Simulation summary

## non-crystalline In–Ga–Zn oxide with [In]:[Ga]:[Zn] = 2:1:1, In atom (with a share of the trapped electrons; neighbours O at 2.15, 2.22, 2.30, 2.41 and 2.50 Å; nearest metal Ga at 2.80 Å; 1.76 Å from the defect) at an O vacancy holding one H (charge -1; as H on metal; the missing O was bonded to 1 In, 1 Ga and 1 Zn; nearest metals Ga at 1.5 Å, In at 1.8 Å, Zn at 2.1 Å, In at 3.6 Å and In at 3.6 Å)
LAK on r²SCAN geometries results
remark: such values missed their lab check, which had only other elements; a learned potential made the glass; it may ionize in a larger cell; metals trap two of the electrons, and in HSE06 such forms are almost never as stable as charge +1
¹¹⁵In quadrupolar coupling constant C_Q: 209 MHz
quadrupolar asymmetry: 0.38

## amorphous In2O3, In atom (bonded to 5 O; to 6 O without the defect; 2.55 Å from the defect) at an O vacancy holding one H (charge +1; as H on metal; the missing O was bonded to 4 In; nearest metals In at 2.2 Å, In at 2.3 Å, In at 2.3 Å, In at 2.6 Å and In at 3.9 Å)
HSE06 on r²SCAN geometries results
remark: such values missed their lab check, which had only other elements; a learned potential made the glass
¹¹⁵In quadrupolar coupling constant C_Q: -294 MHz

## amorphous InGaZnO$_{4}$ quenched at 3 K/ps, In atom (bonded to 4 O and 1 H; to 6 O without the defect; 1.77 Å from the defect) at an O vacancy holding one H (charge -1; as H on metal; the missing O was bonded to 1 In, 1 Ga and 2 Zn; nearest metals Zn at 1.3 Å, Ga at 1.9 Å, Zn at 1.9 Å, In at 2.6 Å and Ga at 3.2 Å)
LAK on r²SCAN geometries results
remark: such values missed their lab check, which had only other elements; a learned potential made the glass; it may ionize in a larger cell; metals trap two of the electrons, and in HSE06 such forms are almost never as stable as charge +1
¹¹⁵In quadrupolar coupling constant C_Q: -392 MHz

## a-InZnO (In:Zn = 1:2), In atom (bonded to 5 O; 2.65 Å from the defect) at an O vacancy holding two H (charge +2; as one H on metal and a hydroxyl; the missing O was bonded to 2 In and 2 Zn; nearest metals In at 2.1 Å, Zn at 2.1 Å, Zn at 2.4 Å, In at 2.8 Å and Zn at 3.0 Å)
r²SCAN results
remark: such values missed their lab check, which had only other elements; a learned potential made the glass
¹¹⁵In quadrupolar coupling constant C_Q: -284 MHz
quadrupolar asymmetry: 0.83